DFT results

r2SCAN+rVV10 gives TaBS₄ in I222, no. 23 an energy of formation of -0.6 eV per atom. r2SCAN+rVV10 gives Rh₂CsP₂ in I4/mmm, no. 139 an energy of formation of -0.9 eV per atom. r²SCAN gives RuLiGe in I4/mmm, no. 139 an energy of formation of -0.2 eV per atom. r²SCAN predicts that calcium metaborate in P6₃, no. 173 has an energy of formation of -2.9 eV per atom. Experiment gives CaB2O4 (orthorhombic) a formation enthalpy of -2077 kJ/mol (298 K). r²SCAN gives Mn₄Ti₄H in P4/mmm, no. 123 an energy of formation of -0.2 eV per atom. r2SCAN+U predicts that FeCu₂Na₃O₆ in C2/m, no. 12 has an energy of formation of -1.4 eV per atom. r2SCANh gives α-sodium aluminate an energy of formation of -2.8 eV per atom. When NaAlO2 (Pna21) is measured, the formation enthalpy is -1137.3 kJ/mol, or -2.9468 eV/atom (298 K). r²SCAN predicts that Be₂SO₄F₂ in I-42d, no. 122 has an energy of formation of -2.5 eV per atom. r²SCAN predicts that Mn₂GeSe₄ in P-42m, no. 111 has an energy of formation of -0.6 eV per atom. r²SCAN predicts that Be₂PO₄F in C2/c, no. 15 has an energy of formation of -2.9 eV per atom. r2SCAN+U predicts that TcFe₂CoO₆ in R3, no. 146 has an energy of formation of -1.6 eV per atom. GGA-PBE predicts that HgFeCsAs in P4/nmm, no. 129 has an energy of formation of -0.3 eV per atom. r²SCAN gives CdGeAsP in I2₁2₁2₁, no. 24 an energy of formation of -0.2 eV per atom. r2SCAN+U+rVV10 predicts that CrWCl6 in Pmma has an energy of formation of -1.2 eV per atom. r²SCAN gives KPd2P2 in I4/mmm (no spin) an energy of formation of -0.5 eV per atom. r²SCAN gives Hg₃F₅ in I4/mmm, no. 139 an energy of formation of -1.5 eV per atom.